Computed values

Al3Nb (space group I4/mmm), randomly distributed O interstitials, D0₂₂ structure, 6.2 defects per 100 lattice sites by DFT-PBEsol => root-mean-square displacement of atoms from their ideal lattice positions 0.09 Å, largest principal strain against the perfect crystal at equal volume (in any cell, uncertain by up to 2 points) 1.4 %, mean number of aluminum neighbours around an interstitial 4.1, mean number of niobium neighbours around an interstitial 1
pair of neutral Kr and Ag atoms in vacuum, lowest electronic state found, classical scattering, repulsive part of the potential, vs. center-of-mass energy by scalar-relativistic r²SCAN (remark: not checked against measurements) => transport cross-section σtr at E = 100 eV 4.74 Å², transport cross-section σtr at E = 300 eV 3.04 Å², transport cross-section σtr at E = 1000 eV 1.72 Å², transport cross-section σtr at E = 3000 eV 0.894 Å²
gas-phase reaction SiCl(CH3)3 + SiH3OH → Si(CH3)3(OSiH3) + HCl, second reactant: a molecular model of a lone silanol, in its smallest model; surface modeled: silica by PW6B95-D3(BJ)//ωB97X-D3(BJ) (remark: not checked against measurements) => activation enthalpy at 298 K relative to the separated reactants on the singlet surface 101.1 kJ mol⁻¹
crystalline InGaZnO4 (R3m) at a substitutional Hf doping level of 1.4×10²¹/cm³ (In-site fraction 11.1%), crystal with separate Ga and Zn layers, neutral dopants in a periodic supercell, undoped r2SCAN lattice parameters, Cs site symmetry, without SOC by DFT-r2SCAN (remark: the same calculation in HSE06 missed its lab check; another form is close in energy, and other methods may prefer it) => m_opt,∥c (undoped host, RBA, matched electron concentration) 0.519 mₑ, optical effective mass normal to c of the undoped host at the same electron density in the rigid-band approximation 0.444 mₑ
free-standing (101) slab of tetragonal (P42/nmc) ZrO2 with 5 cation layers, orientation given for a 3.6 × 3.6 × 5.2 Å bulk cell, each surface carrying 2 adsorbed H2O per 45 Å² by LDA on r²SCAN+rVV10 geometries (remark: not checked against measurements) => energy with respect to the bulk monoclinic (P21/c) phase and isolated H2O at 0 K 144.4 meV per cation, bulk energy of the parent phase with respect to monoclinic P21/c bulk 54.7 meV per cation
HCl adsorbed on the Al/Ir-terminated IrAl(110) surface by rev-vdW-DF2 => zero-point energy change on adsorption (ΔZPE) 0.01 eV, q_Bader(ads) -0.11 e, ΔWF on adsorption, 1.02 nm² per adsorbate 0.48 eV, ω_max of the adsorbate (harmonic) 2196 cm^-1
the gas-phase ion-pair formation e⁻ + In(MeCp) → In⁺ + MeCp⁻ + e⁻ by B2GP-PLYP-D3(BJ)//ωB97X-D3(BJ) (remark: not checked against measurements) => minimum energy thermochemically required for the reaction at 0 K 7.30 eV
Si(100)-(2×1), with one H on each dimer atom, reaction HfI4 → HfI3* + I* (opening one of the surface's Si-Si bonds), 1.18 nm² cell by HSE06-D3(BJ)//r²SCAN+rVV10 (remark: r2SCAN+rVV10 missed its lab check on barriers; a lower path may exist) => Ea from the adsorbed state 2.18 eV, transition-state energy relative to the separated reactants 1.35 eV
Mo(110) with one threefold-site O atom per two top-layer Mo atoms (2×1 periodicity), Si atom (in SiH3; bonded to 3 H, and to O of the surface) of reacted SiH4 (split into SiH3 (on O) and H (on Mo)), surface coverage 0.89 nm⁻² by PBEsol ΔSCF on r²SCAN+rVV10 geometries (remark: not checked against measurements; other products may be lower) => Si 2p3/2 chemical shift from silicon bonded to 4 H in the free SiH4 molecule, vacuum-referenced by adding the adsorbate-free surface's work function -0.73 eV
Ta (space group Im-3m), molybdenum substitutional (Mo_Ta) by DFT-PBEsol (remark: this method missed its lab check) => formation energy change ΔE_form for a -1.5% hydrostatic change in cell volume -52 meV, formation energy change ΔE_form for a +1.5% hydrostatic change in cell volume 51 meV, formation energy shift under -2% in-plane biaxial strain on (110) -72 meV, formation energy shift under +2% in-plane biaxial strain on (110) 58 meV, change in defect formation energy at -1% strain under uniaxial stress along [100] -8 meV, change in defect formation energy at +1% strain under uniaxial stress along [100] 10 meV
gaseous Ga2(C6H12NO)2(Me)4 in the saturated vapor over solid Ga2(C6H12NO)2(Me)4 (C6H12NO has SMILES CC([O-])=NC(C)(C)C), molecular crystal, space group P-1, hypothetical packing copied from the Al analogue by r²SCAN-D4//rev-vdW-DF2 (remark: the same calculation in rev-vdW-DF2 missed its lab check on differences between like compounds; melting and decomposition are ignored; this method overstates metal-organics' vapor pressures, on average over tenfold; a free molecule has an imaginary mode) => vapor mole fraction yi at P_sat = 1 Torr 0.00081
3C-SiC (space group F-43m), vacancy of Si, 3C polytype, charge -1, spin 3/2, about Td symmetry, nucleus: Si with 4 C at 1.89 Å, 3.46 Å from the atom with the most spin, mean of 12 alike by DD-PBE0 on HSE06 geometries (remark: the isotropic part lacks core polarization) => ²⁹Si isotropic hf coupling (Axx + Ayy + Azz)/3 0.39 MHz, anisotropic ²⁹Si hyperfine constant b (A∥ = a + 2b) -0.15 MHz
step Si2H6* + Cl* → SiH3SiH2* + HCl* on the Ni-terminated δ-Ni2Si(100) surface (axis setting b < a < c) by rev-vdW-DF2 (remark: not checked against measurements; a bond is so stretched that an adsorbate may be little more than its pieces) => reaction energy at infinite separation of the adsorbed species 0.94 eV
the gas-phase dissociative electron attachment e⁻ + ZnMe(hmds) → Zn(hmds) + CH3⁻, hmds: bis(trimethylsilyl)amido by PBE0-D3(BJ)//ωB97X-D3(BJ) (remark: not checked against measurements) => minimum energy thermochemically required for the reaction at 0 K 3.26 eV
amorphous In-Ga-Zn-O (In:Ga:Zn = 1:4:1), O atom (bonded to 3 Ga; 3.53 Å from the defect) at an O vacancy holding one H (charge -1; as H on metal; the missing O was bonded to 1 In and 2 Ga; nearest metals Ga at 1.4 Å, In at 1.9 Å, Ga at 2.1 Å, In at 3.4 Å and Ga at 3.5 Å) by HSE06 on r²SCAN geometries (remark: such values missed their lab check; a learned potential made the glass; metals trap two of the electrons, and in HSE06 such forms are almost never as stable as charge +1) => oxygen-17 quadrupolar coupling C_Q 5.22 MHz
amorphous SiO2 with 4.1×10¹⁴ OH/cm², reaction O-[C4H12NSi]* + Hf(MeCp)2Me(OMe) → O-Hf(MeCp)2(OMe)* + [C4H12NSi]Me (Hf(MeCp)2Me(OMe) = methoxo(methyl)bis(methylcyclopentadienyl)hafnium) at a full inhibitor layer of bis(dimethylamino)dimethylsilane (bound by SiMe2(NMe2)2 + H* → SiC4H12N* + C2H7N; 2.1 per nm²), surface cell area 1.45 nm² by optB88-vdW//r²SCAN+rVV10 (remark: not checked against measurements; a higher saddle may lie on the way; an unconfirmed saddle; one patch of a glass that a learned potential made; the slab has a lower form) => transition-state energy relative to the separated reactants 1.60 eV, Ea from the adsorbed state 2.88 eV
near-interface V_O in a Hf0.5Zr0.5O2/SiO2/Si(001) heterostructure, 0.1 Å into the amorphous Hf0.5Zr0.5O2 from interface 3, the second interface of SiO2 with Hf0.5Zr0.5O2, at a site bonded to 1 Si + 1 Zr by DFT-r2SCAN (remark: one site in one model; shallow levels aren't counted) => charge state of lowest formation energy over the whole Si band gap 0.00 e
Pt2/Pt(111), lowest-lying isomer found, unreacted with the support by DFT-PBEsol (remark: the same calculation in r2SCAN+rVV10 missed its lab check) => energy gain per atom on clustering of isolated adatoms (positive if clustering is favorable) 0.21 eV, detachment energy of one atom to an isolated adatom 0.43 eV, per-atom energy with the bulk metal as zero 1.21 eV
gas-phase reaction Cu(allyl) → Cu + allyl by CCSD(T)//ωB97X-D3(BJ) (remark: not checked against measurements) => BDE at 0 K 1.95 eV
monoclinic HfO2 (space group P2_1/c), nickel interstitial (Ni_i), charge +3, spin 1/2, about C1 symmetry, nucleus: Ni with 4 O at 1.83 Å and 2 Hf at 2.56 to 2.61 Å, part of the defect and with the most spin by DD-PBE0 on HSE06 geometries => integrated spin magnetization in the atom's Voronoi volume 0.934 electrons
the reaction NiCl* → Ni* + Cl* on Ni(111) by harmonic transition-state theory on optB88-vdW//rev-vdW-DF2 (remark: the same calculation in rev-vdW-DF2 missed its lab check on barriers) => log10 of the forward rate constant in s⁻¹ at 200 °C 9.5, log10 of the forward rate constant in s⁻¹ at 300 °C 10.0, log10 of the forward rate constant in s⁻¹ at 400 °C 10.4, log10 kb (s⁻¹ per site, unit coverages) at 300 °C 10.8
aqueous [Ir(NH3)4(H2O)2]⁴⁺, octahedral, doublet by B3LYP-D4/C-PCM with 12 explicit outer waters => Ir–NH₃ distance (mean) 2.085 Å, ⟨r(Ir–OH2)⟩ 2.113 Å, count of donated hydrogen bonds to outer-sphere water 8, number of hydrogen bonds donated to the solute by outer-shell water molecules 1
the aqueous reaction Si(CH3)(OCH3)2(CH2OC(O)(C(CH3)(=CH2))) + H2O → Si(OH)(CH3)(OCH3)(CH2OC(O)(C(CH3)(=CH2))) + CH3OH, undissociated molecules at 1 mol/L in pure water, no explicit solvent by ωB97M-V/SMD//B3LYP-D4 (remark: checked against only a few measurements) => ΔG of reaction (25 °C) -9.6 kJ mol⁻¹, electronic energy of reaction 2.0 kJ mol⁻¹
bare Ru(0001), one impact of a neutral 5 eV F atom, incident along the normal, aimed at a point 0.1 Å from the highest Ru atom, on a line that passes 0.10 Å from Ru at the top and 1.48 Å from Ru 2.0 Å below the top, slab at 0 K by r²SCAN molecular dynamics (remark: the total energy wasn't well conserved; one trajectory, not a mean) => E_kin of the remaining atoms at the final time step (106 fs) 1.67 eV, net potential energy gained by the end of the 106 fs simulation 2.07 eV, energy extracted by the damping forces emulating the rest of the solid over the whole 106 fs run 0.02 eV